InP5Zn4 (P-1, triclinic) by r2SCAN+rVV10 → net magnetic moment μ 0.00 μ_B/atom